Computed values

According to DFT-PBE, Ni2GeSi in Pmn21 (+2% biaxial strain in the (010) plane) has an a of 3.471 Å, a unit cell dimension b of 5.229 Å, a unit cell dimension c of 5.847 Å, a D<sub>calc</sub> of 6.827 g/cm³, an average nearest-neighbour interatomic distance of 2.329 Å and a minimum distance from Ge to its nearest neighbors of 2.366 Å.